Compound  Space group  System  Functional  Remark  Result
an O vacancy near the interface of Al2O3 on GaN(0001)  -  1.7 Å into the amorphous Al2O3 from interface 2, the N face, (000-1), of GaN against Al2O3, total charge +1, reaction: H in the O vacancy → the vacancy + H on a nearby anion  HISS  one path at one site in one model; an end point may not be fully relaxed; more than one step, with one saddle converged; the path dips below its end; not checked against measurements  reverse barrier 0.30 eV
amorphous oxide of Ga and Zn in the atomic ratio 1:5  -  Zn atom (bonded to 4 O; 2.60 Å from the defect) at an O vacancy (charge 0; the missing O was bonded to 2 Ga and 1 Zn; nearest metals Ga at 1.3 Å, Ga at 1.5 Å, Zn at 2.6 Å, Zn at 3.1 Å and Zn at 3.1 Å)  HSE06 on r2SCAN geometries  such values missed their lab check; a learned potential made the glass  quadrupole coupling C_Q of ⁶⁷Zn -20.4 MHz
the aqueous oxidation of the Si-H bond of SiH(GeH3)(OH)-H (a cluster model of SiGe) by H2O2  -  3 further explicit waters, etchant at 1 mol/L, multistep oxidation  LC-ωPBE-D3(BJ)/SMD//B3LYP-D4  this method missed its lab check  Gibbs energy of the reactant complex relative to the separated reactants (25 °C) 25.4 kJ/mol; Gibbs energy of the intermediate relative to the separated reactants (adduct, 25 °C) 81.9 kJ/mol; Gibbs energy of the second transition state relative to the separated reactants (H-O forms, Si-H breaks, O-O breaks and H transfer, 25 °C) 144.9 kJ/mol; Gibbs energy of the product complex relative to the separated reactants (25 °C) -427.4 kJ/mol
BPSG (Si<sub>28</sub>B<sub>6</sub>P<sub>4</sub>O<sub>75</sub> model, Si:B:P = 14:3:2)  -  reaction P=O + H2 → P(H)-OH of one molecule with one P=O bond, for a typical P=O bond of 1.45 Å, d(P–O) = 1.45, 1.56, 1.56, 1.58 Å at the attacked P, doubly bonded O coordinated to 1 P  r2SCAN on r2SCAN+rVV10 geometries  the same calculation in r2SCAN+rVV10 missed its lab check on reaction energies; the glass is a bond-switching model  reaction energy (from the free gas and the empty glass, negative if favourable) 0.82 eV
Mg/Zr co-substituted AlN in the layered hexagonal phase, kept flat, with cation-site fractions of 16.7% and 16.7%, respectively  -  epitaxially strained to the (0001) plane of the wurtzite phase at -3% biaxial strain, single Al<sub>32</sub>Mg<sub>8</sub>Zr<sub>8</sub>N<sub>48</sub> SQS  HSE06 on r2SCAN+rVV10 geometries  not checked against measurements  highest filled level relative to the wurtzite film's (aligned at the anions) 0.76 eV; lowest empty level relative to the wurtzite film's (aligned at the anions) -0.36 eV
gaseous GaMe3(py)⁺  -  doublet, cation of: trimethyl(pyridine)gallium  ωB97X-D3(BJ)  -  Hirshfeld charge on the Ga atom 0.52 e; least positive Hirshfeld charge on one methyl ligand -0.08 e; most positive Hirshfeld charge on one methyl ligand 0.21 e; Hirshfeld charge on the pyridine ligand 0.44 e; Hirshfeld spin population on the Ga atom 0.12; lowest Hirshfeld spin population on one methyl ligand 0.04
hydroxylated (-111)-oriented monoclinic HfO<sub>2</sub> surface with 2.3 × 10¹⁴ terminal and 2.3 × 10¹⁴ bridging OH per cm²  -  band of the C-H stretch of CH bonded to two C and Ru (4 modes per cell) at the reacting site after the step O-H* + Ru(EtCp)(dmpd) → O-Ru(EtCp)* + Hdmpd (dmpd = 2,4-dimethylpentadienyl), 1.3 nm² surface cell  r2SCAN+rVV10  not checked against measurements; the product may have lower forms  infrared intensity (per cell, field normal to the surface) 2.5 km/mol
initially bare amorphous InGaZnO4, after replacing 7.7 O per nm² by 2 Cl each  -  1.16 nm² cell  r2SCAN+rVV10  a rebuilt layer, which a real surface needn't reach; one patch of a glass that a learned potential made  mean Bader charge before the modification (lifted surface In bonded to 5 Cl of the added atoms) 1.84 e; mean Bader charge after the modification (lifted surface In bonded to 5 Cl of the added atoms) 1.70 e
nickel monosilicide  Pnma  Sb diffusion by exchange with a vacancy, substitutional on the Si site, paired with a Si vacancy, b < a < c setting  r2SCAN  not checked against measurements  solute-vacancy binding energy (positive if they attract) 0.53 eV
bixbyite indium oxide  Ia-3  substitutional C impurity at the O site (C<sub>O</sub>), charge +3, spin 1/2, about C1 symmetry, nucleus: In with 3 O at 2.01 to 2.32 Å and 1 C at 2.12 Å, with the most spin  PBEsol on HSE06 geometries  this charge is never the stable one; the isotropic part lacks core polarization  isotropic ¹¹⁵In hyperfine coupling a 790 MHz; axial ¹¹⁵In hyperfine coupling b (A∥ = a + 2b) 54.2 MHz
4H-silicon carbide  -  substitutional Mg impurity at the Si site adjacent to a substitutional Ti impurity at the Si site (Mg<sub>Si</sub>–Ti<sub>Si</sub>), 4H polytype, charge -2, on the Si site with 4 C at 1.88 to 1.89 Å, atom: Mg with 4 C at 2.08 to 2.09 Å, part of the defect  PBEsol ΔSCF on r2SCAN geometries  such values missed their lab check, which had only other elements; the frozen core may make Mg's shifts 10 to 20% too large  core-level Mg 2p binding-energy shift (relative to Mg on Si's site at charge -2) 0.14 eV
uncovered (111) face of platinum  -  Ga atom (in C2H6Ga; bonded to 2 C, and to 3 Pt of the surface) of the adsorbed product of the step GaMe3 → GaMe2* + Me*, adsorption density 0.94 nm⁻²  RPBE ΔSCF on r2SCAN+rVV10 geometries  not checked against measurements; the program warned about the relaxation's electronic state; the product may have lower forms  core-level Ga 2p3/2 binding-energy shift (relative to Ga bonded to 3 C in gaseous GaMe3, after adding the adsorbate-free surface's work function) -1.62 eV
ligand-exchange equilibrium [Sn(NH<sub>3</sub>)(H<sub>2</sub>O)<sub>4</sub>]²⁺ + NH<sub>3</sub> ⇌ [Sn(NH<sub>3</sub>)<sub>2</sub>(H<sub>2</sub>O)<sub>2</sub>]²⁺ + 2 H<sub>2</sub>O in water  -  -  PBE0-D3(BJ)/SMD//B3LYP-D4 with no outer waters  the same calculation in ωB97M-V/SMD missed its lab check; the method's mean absolute error on like measurements is 10.0 log units  log10 of the binding constant at 25 °C 7.3
reaction FeF(CO)<sub>3</sub>(g) + e⁻ → Fe(CO)<sub>3</sub>(g) + F⁻(g)  -  -  CCSD(T)//ωB97X-D3(BJ)  not checked against measurements; some of this molecule's thresholds have a large triples correction; a ground state's spin is unsure; spin-contaminated  thermochemical threshold energy at 0 K 1.12 eV
amorphous oxide of In and Ga in the atomic ratio 1:5  -  O atom (bonded to 1 In and 2 Ga; 3.20 Å from the defect) at interstitial H (charge -1; as a hydroxyl; nearest metals Ga at 2.6 Å, Ga at 2.7 Å, Ga at 2.8 Å, Ga at 2.9 Å and Ga at 3.0 Å)  r2SCAN  not checked against measurements; a learned potential made the glass; metals trap two of the electrons, and in HSE06 such forms are almost never as stable as charge +1; includes a lasting rearrangement of the glass; without the cell's charged background, about 0.2 eV higher per unit of positive charge; with the core hole its sign may differ  initial-state O 1s binding-energy shift (relative to its element's mean in the defect-free film) 0.67 eV; initial-state O 1s binding-energy shift (relative to the same atom without the defect) 0.30 eV
ordered GeSe<sub>0.25</sub>S<sub>0.75</sub>  P-1  As at an interstitial site (As<sub>i</sub>), ordered structure, atoms exchanged with the bulk elements  HSE06  a lower state may be missing; not checked against measurements  formation energy with Fermi level in mid gap 1.61 eV; most stable charge with Fermi level in mid gap -1 e; formation energy with Fermi level at valence band top (charge +3) 0.93 eV; formation energy with Fermi level at valence band top (charge +1) 1.68 eV; formation energy with Fermi level at valence band top (charge -1) 2.43 eV
Si<sub>0.5</sub>Ge<sub>0.5</sub>(100)(2×1) with two Cl per dimer (one on each atom)  -  etch step (*Ge)2(*SiCl)GeCl + Cl(g) → (*Ge)(*SiCl)GeCl2 + *Ge• (Cl• breaking the Ge-Ge back bond), at a site with one Ge that starts bonded to Cl at 2.16, Ge at 2.44, Ge at 2.45 and Si at 2.47 Å, whose 2.44 Å bond breaks, 1.22 nm² cell  r2SCAN+rVV10  its k-points omit Γ, so the gap may be too wide; one random arrangement of the alloy  highest occupied level of the slab (before the step, relative to vacuum) -6.30 eV; lowest unoccupied level of the slab (before the step, relative to vacuum) -4.82 eV
wurtzite AlN with 8.33% Mg and 8.33% Si on the cation sublattice  -  biaxially strained (-3%) (0001) film, single Al<sub>40</sub>Mg<sub>4</sub>Si<sub>4</sub>N<sub>48</sub> SQS, coherent polarization reversal through the layered hexagonal phase  PBEsol  the same calculation in r2SCAN+rVV10 missed its lab check; real films switch at far lower fields  intrinsic coercive field from the path's steepest slope (forward) 49.5 MV/cm; intrinsic coercive field from the path's steepest slope (backward) 48.3 MV/cm
Ag substituting for Co at the coincidence interface of Si-terminated CoSi<sub>2</sub>(111) with Ta-terminated WC-type TaN(0001)  -  1 solute per 0.86 nm², 7:12 surface unit cell match, twist angle 10.9°, TaN strain -2.2% and -2.2%  PBEsol  the same calculation in r2SCAN missed its lab check; an idealized interface, with no sites tried inside the TaN; the conductor would break within itself first  Rice-Wang change in the work of separation per solute atom (negative if embrittling) (solute on the TaN fracture surface) -0.64 eV
gaseous NO  -  name: nitric oxide  G0W0@ωB97X-D3(BJ)//ωB97X-D3(BJ)  not checked against measurements  binding energy of occupied level 1 (counted from the highest, with levels of like energy grouped) 9.7 eV; binding energy of occupied level 2 (counted from the highest, with levels of like energy grouped) 16.7 eV; binding energy of occupied level 3 (counted from the highest, with levels of like energy grouped) 16.8 eV; binding energy of occupied level 4 (counted from the highest, with levels of like energy grouped) 17.6 eV; binding energy of occupied level 5 (counted from the highest, with levels of like energy grouped) 18.0 eV; binding energy of occupied level 6 (counted from the highest, with levels of like energy grouped) 18.7 eV
cubic boron arsenide  -  substitutional Fe impurity at the B site (Fe<sub>B</sub>), most stable configuration of each charge state  r2SCAN  the spin is unsure; not checked against measurements  relaxation volume (charge 0) 15.2 Å³; slope of the formation energy with tensile biaxial strain in the (001) plane (charge 0) -206 meV/%; slope of the formation energy with tensile strain under uniaxial stress along [110] (charge 0) -101 meV/%
Rh_Cu in Cu(110) (site depth 1.2 Å)  -  -  RPBE on rescaled rev-vdW-DF2 geometries  the same calculation in rev-vdW-DF2 missed its lab check on pure metals  substitution energy (Rh taken from solid Rh, Cu returned to solid Cu) -0.01 eV; segregation energy (from the like site 3.7 Å deep, negative if this site is favored) 0.08 eV
N<sub>2</sub>H<sub>4</sub>* decomposition to NH<sub>2</sub>NH* and H* on the (211) face of rhodium carrying 1.7 acetylacetonate groups per square nanometer  -  1.78 nm² cell, acac: acetylacetonate  rev-vdW-DF2  -  N-H distance in the transition state (breaking bond) 1.58 Å; magnitude of the transition state's imaginary frequency (rigid slab) 878 cm-1; net Bader charge on the adsorbate in the transition state 0.00 e; zero-point correction to the forward barrier -0.26 eV
Sc-doped InGaZnO<sub>4</sub> (R3m, 6.25% of Zn sites, 7.7×10²⁰ cm⁻³)  -  non-SOC calculation, crystal with distinct Ga and Zn layers, ordered array of charge-neutral dopants, undoped lattice constants from r2SCAN  LAK on r2SCAN geometries  the same calculation in HSE06 missed its lab check  optical effective mass along c (undoped host with as many electrons in rigid bands) 0.400 m_e; optical effective mass perpendicular to c (undoped host with as many electrons in rigid bands) 0.391 m_e